DFT results

DFT-r2SCAN run on arsenic at the [1-10] tilt Σ3 (111) symmetric coincidence-site-lattice grain boundary in BCC Mo, substituted for the most compressed Mo atom, one solute atom per 0.69 nm² of grain boundary (remark: this method missed its lab check) finished: segregation energy relative to a substitutional site in bulk Mo (negative = favorable segregation) = -1.28 eV